- an O vacancy near the interface of amorphous ZrO2 on amorphous Al2O3, 4.1 Å into the amorphous Al2O3 from interface 1, at a site bonded to 3 Al: HSE06 hybrid DFT (remark: one site in one model; includes a wider rearrangement of the stack; not converged with the cell's size; this method missed its lab check) (+1/0) charge transition level above the a-ZrO$_{2}$ VBM 4.33 eV, energy from the +1/0 transition level up to the amorphous ZrO$_{2}$ CBM 0.73 eV, (+1/0) charge transition level above the a-Al$_{2}$O$_{3}$ VBM 4.24 eV, energy from the +1/0 transition level up to the amorphous Al$_{2}$O$_{3}$ CBM 1.20 eV